Simulation summary

| formula | space group | case | method | remark | result |
|---|---|---|---|---|---|
| PtSi | #62 | C at a vacancy of Pt near Pt on Si's site | DFT-PBEsol | the crystal distorts easily, so it may depend on the cell; may depend on the cell's size | distance from the C defect atom to the nearest Pt site of the perfect lattice 1.17 Å |
| bilayer of MoSSe (Se-Mo-S from the bottom) on MoSSe (S-Mo-Se from the bottom) sliding from AbA BcB to AbA CaC stacking | - | under +4% biaxial strain, stacking listed bottom to top, anions in uppercase | rev-vdW-DF2 | the same calculation in r2SCAN+rVV10 missed its lab check; sensitive to the choice of valence shells | shear domain wall width (Frenkel-Kontorova model) 3.32 nm |
| Ti₃AlC(001)/m-HfO₂(001)/Ti₃AlC(001) MIM structure | - | La on Ti's site (0.5 Å outside the electrode's outer plane; nearest its centre are La at 0.0 Å, O at 2.4 Å and C at 2.6 Å) in a stack | PBEsol on r2SCAN geometries | atoms' shifts narrowly missed their lab check; one small model of the interface; atoms move off their sites; the stack's own moments are left out | initial-state Al 2p binding energy shift due to the defect, for a single atom 3.2 Å from the defect centre -0.20 eV; initial-state Ti 2p binding energy shift due to the defect, for a single atom 3.2 Å from the defect centre -0.01 eV; defect-induced initial-state Ti 2p binding-energy shift averaged over 2 atoms 3.3 Å from the defect center -0.01 eV; initial-state ΔBE(Hf 4f) due to the defect (single atom, lower ΔBE of 2 site types 3.3 Å from defect center) -0.50 eV; defect-induced Hf 4f BE shift without final-state effects (one atom 3.3 Å from the defect center, higher signed value of the 2 site types there) -0.06 eV; initial-state Ti 2p binding energy shift due to the defect, for a single atom 3.4 Å from the defect centre 0.02 eV |
| hexagonal La₂O₃(0001) hydroxylated to 10.0 OH/nm² | - | reaction O-H* + O-La(OH)2* → (O)2La(OH)* + H2O (condensation; following O-H* + LaCp3 → O-La(C5H5)2* + CpH and then O-La(C5H5)2* + H2O → O-La(C5H5)(OH)* + CpH and then O-La(C5H5)(OH)* + H2O → O-La(OH)2* + CpH; the grafted La is bonded to one O and two OH of the surface), 1.20 nm² simulation cell | ωB97M-V//r2SCAN+rVV10 | not checked against measurements | energy change of reaction, final state = separated products 1.76 eV; reaction energy to the separated products at the best site found 1.48 eV; reaction energy with products still adsorbed 0.75 eV; energy required to desorb the gaseous product 1.01 eV |
| amorphous indium gallium zinc oxide with an atomic ratio of In:Ga:Zn = 1:1:2 | - | O atom (bonded to 1 In and 2 Zn; 2.89 Å from the defect) at interstitial H (charge +1; as a hydroxyl; nearest metals Zn at 2.5 Å, Zn at 2.5 Å, In at 2.7 Å, In at 2.7 Å and In at 2.7 Å) | LAK on r2SCAN geometries | such values missed their lab check; a learned potential made the glass; includes a lasting rearrangement of the glass | ¹⁷O NMR quadrupolar coupling parameter C_Q 4.93 MHz |
| V_O near the SiO₂/GaN(1-100) interface | - | d = 3.9 Å from interface 1 into a-SiO₂, local coordination 2 × Si | DFT-HSE06 | one site in one model; this method missed its lab check | effective correlation energy U_eff at charge state +1 -1.12 eV |
| Al(N(CH₃)₂)2(EtCp)_ads → Al(N(CH₃)₂)(EtCp)_ads + N(CH₃)₂_ads on the Al-terminated NiAl (100) surface | - | - | optB88-vdW//rev-vdW-DF2 | the same calculation in rev-vdW-DF2 missed its lab check | transition-state energy relative to the gas-phase reactant -3.52 eV |
| amorphous In-Ga-Zn oxide (In:Ga:Zn = 3:1:1) | - | In atom (bonded to 6 O; 3.88 Å from the defect) at an O vacancy (charge +2; the missing O was bonded to 4 In; nearest metals In at 2.2 Å, In at 2.6 Å, In at 2.7 Å, In at 3.1 Å and In at 3.6 Å) | DFT-r2SCAN | not checked against measurements; a learned potential made the glass; without the cell's charged background, about 0.2 eV higher per unit of positive charge; with the core hole its sign may differ | initial-state ΔBE(In 1s) vs. the In mean in the defect-free film -0.01 eV; change in the atom's initial-state In 1s binding energy on introducing the defect -0.16 eV |
| YAl3N4 | Cm | Gd on Al's site, an ordered alloy, on the 2a site with 4 N neighbours at a mean 1.96 Å | DFT-HSE06 | this charge state isn't settled | d_min(Gd–N), q = +1 2.23 Å; displacement of Gd from the lattice site in charge state +1 0.06 Å; d_min(Gd–N), q = 0 2.23 Å; displacement of Gd from the lattice site in charge state 0 0.08 Å |
| added bromine atom in amorphous TiSi | - | one supercell, lowest-energy site, neighbors Ti 2.56, Ti 2.58, Ti 2.61, Ti 2.62, Ti 2.77, Ti 2.83 Å, no zero-point energy | PBEsol on rescaled r2SCAN geometries | not checked against measurements; a site's energy may be too low, if the glass itself settled; a most stable site has a host atom moved to another place, and a lower one may have been missed; a learned potential made the glass | incorporation energy per atom at the most stable site (Br₂ gas reference) 0.16 eV |
| reaction NiCp(NO)* → Ni(Cp)* + NO* on Al-terminated Ni2Al3(10-11) | - | - | rev-vdW-DF2 | this method puts whole depositions too far uphill | reaction energy for separately adsorbed reactants and products -2.36 eV |
| a-Ga-Zn-O (cation ratio Ga:Zn = 2:1) | - | O atom (bonded to 2 Ga and 1 Zn; 3.00 Å from the defect) at an O vacancy (charge 0; the missing O was bonded to 2 Ga and 1 Zn; nearest metals Ga at 1.5 Å, Ga at 1.5 Å, Zn at 2.3 Å, Ga at 2.9 Å and Ga at 3.3 Å) | DFT-r2SCAN | such values missed their lab check; a learned potential made the glass | ¹⁷O NMR quadrupolar coupling parameter C_Q 4.96 MHz; EFG tensor asymmetry 0.84 |
| C2H5 adsorbed on Ru(0001) precovered with 2.9 PF3 per nm² | - | 1.02 nm² cell | rev-vdW-DF2 | - | Bader charge on the adsorbate (net) -0.20 e; change in surface work function after adsorption -0.35 eV; highest harmonic vibrational frequency of the adsorbate 3036 1/cm |
| orthorhombic Sb2Se3 | Pnma | Ba on Sb's site, on the 4c site with 6 Se neighbours at a mean 2.95 Å | r2SCAN+rVV10 | - | Bader charge of the Ba atom in charge state +1 1.42 e; Bader charge of the Ba atom in charge state -1 1.42 e |
| vacant O site near the interface of orthorhombic-phase Hf₀.₅Zr₀.₅O₂(100) on amorphous Al₂O₃ | - | 2.3 Å into the amorphous Al2O3 from interface 1, total charge +1, reaction: H in the O vacancy → the vacancy + H on a nearby anion | DFT-r2SCAN | one path at one site in one model; the products have a lower arrangement; only H's modes are counted; not checked against measurements | ZPE correction to Ea,fwd with ordinary hydrogen (protium) -0.044 eV; zero-point vibrational energy (ZPVE) correction to the forward barrier height, deuterium case -0.031 eV; ΔZPE of the reverse barrier with hydrogen -0.165 eV; zero-point vibrational energy correction to the reverse activation barrier, deuterium isotope -0.117 eV; ΔZPE of reaction for H 0.120 eV; ZPE correction to ΔE_rxn with D in place of H 0.085 eV |
| perovskite CaTiO3 with 2 Gd for Ca and 1 Ca vacancy in 8 formula units | - | lowest arrangement found, stress-free, space group Pm | DFT-PBEsol | not checked against measurements | wavenumber of the lowest-lying optic mode at the Brillouin-zone centre (39-atom cell, no LO–TO splitting) 80 1/cm; highest zone-centre optical phonon frequency in the 39-atom cell without LO-TO splitting 810 1/cm |
| Rh at an W site in a-W₂N | - | site-averaged | DFT-r2SCAN | not checked against measurements; a learned potential made the glass; sites were chosen for an easy hop of the host's atom | solute–vacancy binding energy for an adjacent W vacancy (positive = attraction) 0.02 eV |
| Ta₃N₅ with an amorphous structure | - | reaction Ta-N + H2S → Ta-SH + H-N of one molecule with one Ta-N bond, product state at one 2.06 Å bond chosen for a low-energy transition state, attacked Ta bonded to 6 N, leaving N bonded to 3 Ta at 100° and 144° to that bond | r2SCAN+rVV10 | a learned potential made the glass; other bonds change too; the molecule falls apart with no barrier; the search may have missed a lower form | distance of the departing nitrogen atom from the attacked tantalum atom 3.20 Å; Ta–S distance (attacked atom to the molecule's S) 2.66 Å; r(S_mol···H_transferred) 2.35 Å; interatomic distance between the departing N and the migrating H 1.03 Å |
| Si₂Ti | #63 | interstitial Ga diffusion, setting with a shortest and b longest | DFT-r2SCAN | not checked against measurements | Em along [100] 1.13 eV; activation energy for migration within the (010) plane 1.18 eV; 3D migration barrier 2.24 eV; transition-state solution energy of Ga, highest saddle, vs. elemental bulk Ga 5.41 eV; energy of the true interstitial relative to the lowest-energy configuration, in which it occupies a host site 0.42 eV; activation energy for migration as a true interstitial, with no stop on a host atom's site 2.03 eV |
| clean Cu(111) surface after addition of 4.6 I/nm² | - | recoil ejection of I from the surface, T = 0 K, cell area A = 0.66 nm², outward recoil ⊥ surface, outermost I bound to 3 substrate Cu atoms | r2SCAN+rVV10 on r2SCAN geometries | the same calculation in r2SCAN missed its lab check on differences between elements' cohesive energies | neutral I removal energy at frozen geometry 3.14 eV |
| amorphous HfO2 on amorphous In3GaZn2O8 | - | Hf atom (bonded to 6 O at 1.95 to 2.42 Å; 2.2 Å from the defect's centre; 5.0 Å into the amorphous HfO2 from the other interface) at an O vacancy (charge +2; 5.5 Å into the amorphous HfO2 from the interface) in a stack | HSE06 ΔSCF | atoms' shifts narrowly missed their lab check; one small model of the interface; includes a wider rearrangement of the stack; atoms move off their sites; the frozen core made Hf's shifts 21% too large in test molecules | change in the same atom's Hf 4f binding energy on introducing the defect 0.69 eV |
| amorphous indium gallium zinc oxide with an atomic ratio of In:Ga:Zn = 3:2:1 | - | In atom (bonded to 6 O; 3.45 Å from the defect) at an O vacancy (charge +2; the missing O was bonded to 1 In, 1 Ga and 2 Zn; nearest metals Ga at 2.3 Å, Zn at 2.3 Å, Zn at 2.5 Å, In at 2.6 Å and Zn at 3.1 Å) | DFT-r2SCAN | such values missed their lab check, which had only other elements; a learned potential made the glass | indium-115 quadrupolar coupling C_Q 168 MHz; EFG tensor asymmetry 0.73 |
| zircon (O₄SiZr) | - | N–La defect pair (NO–LaZr), charge +1, spin 1/2, about C1 symmetry, nucleus: O with 1 Si at 1.60 Å and 2 Zr at 2.12 to 2.50 Å, 2.28 Å from the atom with the most spin | r2SCAN on HSE06 geometries | a lower, rearranged state exists | quadrupolar coupling constant χ of oxygen-17 3.35 MHz; Voronoi spin population of the atom 0.119 electrons |
| galena (PbS) | #225 | substitutional Cr on the Pb site (CrPb) | DFT-HSE06 | - | d_min(Cr–S), q = +1 2.49 Å; displacement of Cr from the lattice site in charge state +1 0.00 Å; d_min(Cr–S), q = 0 2.58 Å; displacement of Cr from the lattice site in charge state 0 0.00 Å |
| *Si₃H₈ + *I → *SiH₃SiH₂SiH₂ + *HI on tetragonal MoSi₂(112), Si-terminated, with 5.6 I/nm² preadsorbed | - | periodic surface cell of 1.24 square nanometres | rev-vdW-DF2 | the barrier may be far too high, as the path may not begin at the reactant's lowest pose; the surface itself rearranges; the layer rearranges into a higher form than its reference, and a lower one may exist; the search may have missed a lower arrangement of the layer | stretched Si-H bond length in the TS geometry (bond breaking) 1.76 Å; transition-state H–I distance for the bond being formed 1.98 Å; modulus of the imaginary harmonic frequency of the transition structure on a rigid slab 398 1/cm; net QTAIM charge on the adsorbate in the transition state -0.19 e; zero-point energy contribution to the forward activation barrier -0.11 eV |
| pristine Mo(110) | - | band of the symmetric Mo-N stretch of N bonded to C and three Mo (mixed with the motion of the slab's own bonds; one mode per cell) at the reacting site after the step NMe2* → NMe* + CH3* (earlier: NMe2 is adsorbed alone), slab model with a cell area of 1.1 nm² | rev-vdW-DF2 | the product may have lower forms | average length of the bonds undergoing the stretching vibration 2.107 Å |
| a-In-Ga-O (cation ratio In:Ga = 3:1) | - | In atom (bonded to 6 O; 3.59 Å from the defect) at an O vacancy (charge +2; the missing O was bonded to 3 In; nearest metals In at 2.5 Å, In at 2.6 Å, In at 2.9 Å, Ga at 3.1 Å and In at 3.2 Å) | HSE06 on r2SCAN geometries | such values missed their lab check, which had only other elements; a learned potential made the glass; includes a lasting rearrangement of the glass | indium-115 quadrupolar coupling C_Q -145 MHz |
| Si2N2O | - | recoiling N atom, sinoite structure, axes c < b < a, bonded to 3 Si, 200-atom cell at 0 K, kicked about 3° off [010], 26° from pointing at a bonded neighbour, on a line that passes 0.6 Å from the N atom 2.8 Å ahead, one trajectory after a recoil of 27.1 eV | DFT-r2SCAN | not checked against measurements | trajectory's peak potential energy above that of the defect-free crystal 20.74 eV |
| NV | #225 | pure shear stress on the (111) plane in the [11-2] direction | DFT-r2SCAN | in r2SCAN the structure is unstable, or nearly so, even before it's strained | ε⊥ (normal to the slip plane) at shear strain γ = 42% 13.2 %; ε⊥ (normal to the slip plane) at shear strain γ = 45.5% 15.0 %; ε⊥ (normal to the slip plane) at shear strain γ = 49% 16.9 %; ε⊥ (normal to the slip plane) at shear strain γ = 52.5% 19.0 %; ε⊥ (normal to the slip plane) at shear strain γ = 56% 21.5 %; ε⊥ (normal to the slip plane) at shear strain γ = 59.5% 24.2 % |
| H_O in a-InGaSnZnO (In:Ga:Sn:Zn = 2:1:1:2) | - | site-averaged | DFT-r2SCAN | a learned potential made the glass; not checked against measurements; in r2SCAN it would probably ionise first at some sites | lowest activation energy for one-step transfer of H from metal to oxygen forming OH, charge +1 1.26 eV |
| amorphous In-Ga-Zn oxide (In:Ga:Zn = 10:1:1) | - | O atom (bonded to 3 In; to 4 In without the defect; 1.73 Å from the defect) at an O vacancy (charge 0; the missing O was bonded to 3 In; nearest metals In at 2.1 Å, In at 2.2 Å, In at 2.8 Å, In at 3.6 Å and In at 3.6 Å) | HSE06 on r2SCAN geometries | such values missed their lab check; a learned potential made the glass; it may ionize in a larger cell; includes a lasting rearrangement of the glass | ¹⁷O NMR quadrupolar coupling parameter C_Q 5.11 MHz |
| bare CoSi2(111), ending in a Si-Co-Si trilayer | - | Br atom (bonded to Ti, and to Si and Co of the surface; one of 2 alike) of intact adsorbed TiBr4, coverage 0.91 per nm² | r2SCAN on r2SCAN+rVV10 geometries | partly dissociated, with a bond stretched by over 18%; at best metastable, as a reacted form is lower | Bader charge on Br in the ground state -0.52 e; final-state partial charge on Br from Bader analysis, including the charge of the core hole -0.03 e; Bader electrons gained by the adsorbate upon core-hole creation (overestimates the charge transfer) 0.61; range of initial-state Br 3d5/2 core-level shifts among like atoms (max − min) 0.05 eV |